First-principles data

| formula | symmetry | method | incompressibility [GPa] |
|---|---|---|---|
| V2Sb | I4/mmm | DFT-PBEsol | 120 |